{"compound": "PdAl2", "space_group": "Fm-3m", "system": "(110) surface plane, 18.7 Å film", "method": "HSE06 hybrid DFT", "electron work function [eV]": 4.44}
{"compound": "ordered Hf0.5Zr0.5As0.5P0.5", "space_group": "R3m", "system": "(11-20) surface plane, 5.5 Å film", "method": "DFT-LDA", "electron work function [eV]": 4.17}